Computed values

compound	space group	functional	conduction-band effective mass [m0]
tetragonal strontium zirconium lead oxide Sr₂ZrPbO₆	P4mm	DFT-PBEsol	0.24